Cu(111) (clean surface), reaction HfCl4 → HfCl3* + Cl* at a full inhibitor layer of pyridine (bound by pyridine → C5H4N* + ½ H2; 4.7 per nm²), less one molecule per cell,, 1.48 nm² cell by r²SCAN+rVV10 (remark: the inhibitors move aside, over an unknown barrier) => partial charge of the reacting Cu atom at the transition state from Bader analysis -0.06 e, partial charge of the reacting Hf atom at the transition state from Bader analysis 2.21 e, partial charge of the reacting Cl atom at the transition state from Bader analysis -0.57 e